Calculations on Co23B6 (space group No. 225) with DFT-r2SCAN yield a formation energy of -0.08 eV per atom.